Compound & Space group & System & Functional & Remark & Result \\
\hline
amorphous In-Ga-Zn oxide (In:Ga:Zn = 2:1:2) & - & Ga atom (with a share of the trapped electrons; neighbours O at 1.84, 1.85, 1.86 and 1.89 Å; nearest metal Ga at 2.96 Å; 2.4 Å from the defect) at an O vacancy (charge 0; the missing O was bonded to 1 In, 1 Ga and 1 Zn; nearest metals Zn at 1.7 Å, In at 1.8 Å, Ga at 2.4 Å, Zn at 2.9 Å and In at 3.2 Å) & r²SCAN & not checked against measurements; a learned potential made the glass; with the core hole its sign may differ & initial-state gallium 1s core-electron binding energy minus its mean value in the film without defects 0.30 eV; Ga 1s binding energy shift without final-state effects, relative to the same atom in the absence of the defect 0.55 eV \\
perovskite-phase SrTiO$_{3}$ with 1 lanthanum and 1 lithium co-substituted for strontium in every 8 formula units & - & lowest arrangement found, stress-free, space group Amm2 & r2SCAN+rVV10 & not checked against measurements & ⟨Sr–X⟩ bond length 2.714 Å; shortest bond distance involving strontium 2.473 Å; effective co-ordination number of strontium 11.0; maximum displacement of strontium atoms from their ideal sites 0.14 Å; ⟨Li–X⟩ bond length 2.195 Å; shortest bond distance involving lithium 2.164 Å \\
the gas-phase dissociation InF3(OMe2)⁺ (in loosely held pieces) → InF3 + Me2O⁺ & - & - & ωB97M-V//ωB97X-D3(BJ) & not checked against measurements & dissociation energy (T = 0 K) 0.52 eV \\
HCHO* → CH$_{2}$* + O* on the Si-terminated tetragonal WSi$_{2}$(112) surface & - & - & RPBE//rev-vdW-DF2 & not checked against measurements; the surface itself rearranges & reaction energy with each species adsorbed separately -0.73 eV \\
the aqueous cleavage of the Ge-Sn bond of GeH3-SnH3 (a cluster model of GeSn) by F⁻ & - & 3 further explicit waters, etchant at 1 mol/L, direct path with no adduct & ωB97M-V/C-PCM//B3LYP-D4 & this method missed its lab check & effective activation Gibbs energy at 25 °C (maximum rise above the lowest preceding minimum, reactants included) 131.4 kJ/mol; log10 of the Eyring rate constant per bond (s⁻¹) at 25 °C and 1 M etchant -10.2 \\
Se at the Σ9 (221)[1-10] symmetric tilt grain boundary in fcc Cu & - & one solute atom per 0.77 nm² & RPBE & only its sign in r2SCAN was checked against measurements & Rice-Wang change in cleavage work per impurity atom (negative when embrittling), impurity left in place on cleavage -1.54 eV \\
Ir & Fm$\bar{3}$m & Ti solute substituting for Ir at the 60° dislocation with Burgers vector 1/2⟨110⟩, Burgers vector 1/2⟨110⟩, line along ⟨110⟩, glide plane (111), one defect per 8.1 Å of line & PBEsol & - & nearest-neighbor distance of Ti at the dislocation core 2.6 Å; Loewdin partial charge of the titanium atom at the dislocation core 0.34 e; core-centre distance of the minimum-energy site 4.2 Å; Voronoi excess volume of its most favourable core site before segregation 8.2 % \\
gas-phase reaction BCl2(acac) → BCl2 + acac & - & acac: acetylacetonato & ωB97M-V//PBE0-D3(BJ) & not checked against measurements & bond dissociation enthalpy at 298 K 568.2 kJ/mol; Gibbs free energy change of the reaction at 298 K and 1 bar 503 kJ/mol; Gibbs free energy change of the reaction at 500 K and 1 bar 458 kJ/mol; Gibbs free energy change of the reaction at 700 K and 1 bar 414 kJ/mol \\